Computed values

Task: estimate the r2SCAN-L result for a neutral Zn vacancy (site 1 of 2) in MgCdZnO3 (P2/m) (24-atom cell, from the pure elements) (remark: doubtful: it includes the strain energy of another functional's geometry).
Answer: formation enthalpy 3.55 eV

Q: What does GGA-PBEsol give for a neutral lanthanum-on-gallium antisite defect (5-fold site) in Ga3ZnPt4La2 (P-4m2, tetragonal) (vs. pure elements, 30 atoms/cell)?
A: The formation enthalpy is 1.73 eV.